Calculated properties

* silver diffusing along a symmetric Σ3 (112)[1-10] tilt grain boundary in BCC molybdenum: r²SCAN (remark: this method missed its lab check) segregation energy referenced to the solute's lowest-energy site in bulk Mo (negative values favor segregation) -0.39 eV
* titanium disilicide (space group Cmcm, No. 63), cadmium atom occupying a silicon lattice site, the lowest of the inequivalent sites, rich limits set by the pure elements or spontaneous vacancies, ignoring other compounds: RPBE on r2SCAN geometries (remark: not checked against measurements) heat of solution of bulk cadmium at the Ti-rich limit 0.62 eV, heat of solution of bulk cadmium at the Si-rich limit 1.31 eV
* first transition state for Mo–O bond cleavage in MoO<sub>2</sub>(OH)-OMoO<sub>2</sub>OH (MoO<sub>3</sub> cluster model) by HF in water, 2 further explicit waters, etchant at 1 mol/L, a path on which the metal first binds the new group; at this point: Mo-F forms and H transfer: ωB97M-V/SMD//B3LYP-D4 Mo(central)–O(leaving) Wiberg index 0.78, IAO partial charge of the central Mo 1.93 e, leaving-oxygen IAO charge -0.80 e, Wiberg bond index (WBI) for the incipient Mo–F bond 0.06
* polar o-HfO<sub>2</sub> (100) (bulk Pmn2_1, free-standing slab, 8 cation layers), indexed on a 3.4 × 5.1 × 3.8 Å cell, with 3 H2O taken up on each face per 39 Å² cell: r2SCAN on r2SCAN+rVV10 geometries (remark: not checked against measurements; sensitive to the arrangement of H) size of the vacuum-level shift from one face to the other 0.00 eV
* Cu diffusion along the Σ11 (113)[1-10] symmetric tilt grain boundary in fcc Ir: r²SCAN (remark: this method missed its lab check) substitutional copper energy relative to the most stable copper state there 0.00 eV, energy of the Cu_Ir–V_Ir pair relative to the most stable Cu state there 1.41 eV
* amorphous GaZnO_x (Ga/Zn = 5/1), Ga atom (bonded to 4 O; 3.94 Å from the defect) at an O vacancy (charge +2; the missing O was bonded to 3 Ga; nearest metals Ga at 1.6 Å, Ga at 2.2 Å, Ga at 2.6 Å, Ga at 3.3 Å and Ga at 3.4 Å): r²SCAN (remark: such values missed their lab check; a learned potential made the glass; includes a lasting rearrangement of the glass) ⁷¹Ga QCC (C_Q) 12.0 MHz, asymmetry η<sub>Q</sub> of the quadrupole coupling tensor 0.65
* (101) surface of α-cristobalite SiO<sub>2</sub> with 4.9 Q³ silanols/nm², band of the umbrella of CH3 bonded to Si (2 modes per cell) at the reacting site after the step O-H* + SiMe3(OMe) → O-SiMe2(OMe)* + CH4, 1.6 nm² cell: PBEsol (remark: not checked against measurements; the product may have lower forms) integrated IR absorption intensity per cell, polarised along the surface normal 58 km/mol
* amorphous In-Ga-Zn oxide (In:Ga:Zn = 3:1:1), metal with a share of the trapped electrons at interstitial H (charge -1; with two electrons trapped on metals): r²SCAN (remark: such values missed their lab check; a learned potential made the glass; most sites may ionize in a larger cell; some sites aren't minima in HSE06; some sites include a lasting rearrangement of the glass; most sites are probably less stable than at charge +1) ⁶⁷Zn QCC magnitude (C_Q), avg. of 8 sites where the metal is Zn 20.4 MHz, minimum magnitude of the ⁶⁷Zn quadrupolar coupling constant C_Q over 8 sites where that atom is Zn 10.5 MHz, upper end of the range of ⁶⁷Zn C_Q magnitudes across 8 sites occupied by zinc 32.9 MHz, standard deviation (1σ) of the magnitude of the ⁶⁷Zn quadrupolar coupling constant C_Q over 8 Zn sites 7.8 MHz